Calculated properties

DFT (r2SCAN) run on crystalline AgTi gate on HfO2, interfacial oxygen 2 nm⁻² (remark: a learned potential made the glass) finished: electrode work function (WF) after interface cleavage = 4.109 eV, W_sep (unrelaxed) = 3.540 J m⁻²
DFT (r2SCAN) run on PtY gate on ZrO2 (remark: a learned potential made the glass) finished: electrode work function (WF) after interface cleavage = 3.077 eV, W_sep (unrelaxed) = 3.072 J m⁻²
DFT (r2SCAN) run on crystalline Zr3NbN4 gate on HfSiO4, interfacial oxygen 7 nm⁻² (remark: a learned potential made the glass) finished: electrode work function (WF) after interface cleavage = 4.765 eV
DFT (r2SCAN) run on crystalline IrW gate on HfO2, interfacial oxygen 7 nm⁻² (remark: a learned potential made the glass) finished: electrode work function (WF) after interface cleavage = 6.082 eV, W_sep (unrelaxed) = 2.328 J m⁻²
DFT (r2SCAN) run on largely disordered Mg3Nb on amorphous Al2O3 with 4.5 O/nm² between them (remark: a learned potential made the glass) finished: electrode work function (WF) after interface cleavage = 3.588 eV
DFT (r2SCAN) run on Nb3Ta on amorphous HfO2 (remark: a learned potential made the glass) finished: electrode work function (WF) after interface cleavage = 3.828 eV, W_sep (unrelaxed) = 3.345 J m⁻²
DFT (r2SCAN) run on largely disordered Zr3Rh gate on ZrO2, interfacial oxygen 7 nm⁻² (remark: a learned potential made the glass) finished: electrode work function (WF) after interface cleavage = 3.840 eV
DFT (r2SCAN) run on Os3Ta gate on HfO2 (remark: a learned potential made the glass) finished: electrode work function (WF) after interface cleavage = 4.486 eV, W_sep (unrelaxed) = 2.676 J m⁻²
DFT (r2SCAN) run on NbY on amorphous ZrO2 (remark: a learned potential made the glass) finished: electrode work function (WF) after interface cleavage = 3.098 eV, W_sep (unrelaxed) = 4.156 J m⁻²
DFT (r2SCAN) run on crystalline ZrN on amorphous HfSiO4 with 4.5 O/nm² between them (remark: a learned potential made the glass) finished: electrode work function (WF) after interface cleavage = 4.375 eV
DFT (r2SCAN) run on crystalline TiVC2 on amorphous ZrO2 with 7 O/nm² between them (remark: a learned potential made the glass) finished: electrode work function (WF) after interface cleavage = 5.575 eV
DFT (r2SCAN) run on crystalline Hf3TiC4 gate on ZrO2, interfacial oxygen 7 nm⁻² (remark: a learned potential made the glass) finished: electrode work function (WF) after interface cleavage = 5.488 eV